Simulation summary

crystal	system	method	remark	¹⁷O quadrupolar coupling constant C_Q [MHz]
InGaZnO4 (amorphous, quench rate = 3 K/ps)	O atom (bonded to 1 In, 1 Ga and 1 Zn at 1.81 to 2.04 Å), no defects, quench #2	HSE06 on r²SCAN geometries	such values missed their lab check; a learned potential made the glass	6.01